Rb8SeSTe2 [P2/m] | HSE06 (remark: doubtful: it includes the strain energy of another functional's geometry) | energy relative to the composition-weighted average of Rb4SeTe and Rb4STe in their R-3m forms: 0.610 meV/atom